Computed values

- Zr4W3Mo3Re2 (P-6m2, no. 187): DFT-r2SCAN volume 18.1 Å³ per atom